We ran DFT (r2SCAN) on Ta3Ga2N in P4_132 and found that its density is 13.60 g/cm³, its energy above competing phases is 52 meV/atom, its cohesive energy is 6.34 eV/atom and its states at Fermi level is 0.26 per eV per atom.
When MgGaF5 in C2/c is calculated with r²SCAN+rVV10, the density is 3.87 g/cm³, the energy above competing phases is 71 meV/atom and the cohesive energy is 4.60 eV/atom.
When TiV5C6 in C2/m is calculated with DFT (r2SCAN), the density is 5.71 g/cm³, the energy above competing phases is 60 meV/atom, the cohesive energy is 6.75 eV/atom and the states at Fermi level is 0.51 per eV per atom.
We ran r²SCAN+rVV10 on AgSn4Se8 in R-3m and found that its density is 5.95 g/cm³, its energy above competing phases is 2 meV/atom, its cohesive energy is 3.36 eV/atom and its states at Fermi level is 0.16 per eV per atom.
We ran DFT (r2SCAN) on Ag3PSe4 in Pmn21 and found that its density is 5.71 g/cm³, its energy above competing phases is 2 meV/atom and its cohesive energy is 2.92 eV/atom.
When BiScSe3 in P21/m is calculated with rev-vdW-DF2, the density is 5.96 g/cm³ and the energy above competing phases is 39 meV/atom.
When Mg2NbN3 in C2/c is calculated with DFT (r2SCAN), the density is 4.88 g/cm³, the energy above competing phases is 17 meV/atom and the cohesive energy is 5.26 eV/atom.
When Ta4NbRe3 in Pmmm is calculated with DFT (r2SCAN), the density is 17.25 g/cm³, the energy above competing phases is 24 meV/atom, the cohesive energy is 8.01 eV/atom and the states at Fermi level is 0.38 per eV per atom.
We ran DFT (r2SCAN) on Sb2TeSe2 in C2/m and found that its density is 5.61 g/cm³, its energy above competing phases is 12 meV/atom and its cohesive energy is 2.71 eV/atom.
We ran r²SCAN+rVV10 on CuVP2S6 in P1 and found that its density is 3.18 g/cm³ and its cohesive energy is 4.00 eV/atom.
We ran DFT (r2SCAN) on LiBaP in P63/mmc and found that its density is 3.78 g/cm³, its energy above competing phases is -40 meV/atom and its cohesive energy is 3.44 eV/atom.
When Ti3WN4 in P4mm (no spin) is calculated with DFT (r2SCAN), the density is 8.27 g/cm³, the cohesive energy is 6.60 eV/atom and the states at Fermi level is 0.42 per eV per atom.
We ran DFT (r2SCAN) on AgHg2GaS4 in I-42m and found that its density is 6.19 g/cm³, its energy above competing phases is 18 meV/atom and its cohesive energy is 2.73 eV/atom.
We ran DFT (r2SCAN) on ZrFeSi in Pnma (no spin) and found that its density is 6.58 g/cm³, its cohesive energy is 5.63 eV/atom and its states at Fermi level is 0.325 per eV per atom.
We ran r²SCAN+rVV10 on CrWSe4 in P-6m2 and found that its density is 7.40 g/cm³, its energy above competing phases is 81 meV/atom, its cohesive energy is 4.40 eV/atom and its states at Fermi level is 0.15 per eV per atom.
When Ba2InSbO6 in Fm-3m is calculated with DFT (r2SCAN), the density is 7.08 g/cm³, the energy above competing phases is -73 meV/atom and the cohesive energy is 5.02 eV/atom. In the lab, Ba2InSbO6 (tetragonal) shows a density of 7.33 g/cm³.
We ran DFT (r2SCAN) on K2NaAlO3 in C2/m and found that its density is 2.70 g/cm³, its energy above competing phases is 27 meV/atom and its cohesive energy is 4.32 eV/atom.
When K2AgF4 in P2_1/c is calculated with DFT (r2SCAN), the density is 3.50 g/cm³, the energy above competing phases is 11 meV/atom and the cohesive energy is 3.45 eV/atom.
When LiNi3AlO5 in C2/m is calculated with r²SCAN+U, the density is 5.54 g/cm³ and the energy above competing phases is 25 meV/atom.
We ran DFT (r2SCAN) on LiScO2 in P4/nmm and found that its density is 3.36 g/cm³ and its cohesive energy is 5.86 eV/atom.
When LiSrCl3 in Pnma is calculated with DFT (r2SCAN), the density is 2.94 g/cm³ and the cohesive energy is 3.99 eV/atom.
When AlN in F-43m is calculated with r²SCAN+rVV10, the density is 3.27 g/cm³, the energy above competing phases is 25 meV/atom and the cohesive energy is 5.92 eV/atom. Experiment gives AlN (P63mc) a cohesive energy of 5.76 eV per atom (heats of formation). Experiment gives AlN (hexagonal, P63mc) a density of 3.255 g/cm³ (298 K).
We ran DFT (r2SCAN) on rock-salt VC in Fm-3m and found that its density is 5.87 g/cm³, its energy above competing phases is 72 meV/atom, its cohesive energy is 6.68 eV/atom and its states at Fermi level is 0.54 per eV per atom. As measured, it has a density of 5.8 g/cm³ and a cohesive energy of 7.315 eV per atom (NaCl type).
We ran DFT (r2SCAN) on Li2LaTa2O7 in I4/mmm and found that its density is 7.24 g/cm³, its energy above competing phases is 53 meV/atom, its cohesive energy is 6.62 eV/atom and its states at Fermi level is 0.11 per eV per atom.